Calculated properties

As measured, ScBr3 (R-3) has an optical gap of 3.5 eV (p to d band edge, approximate, optical absorption). Calculations on ScBr₃ in #15 with r2SCAN+rVV10 yield a theoretical Eg of 2.73 eV.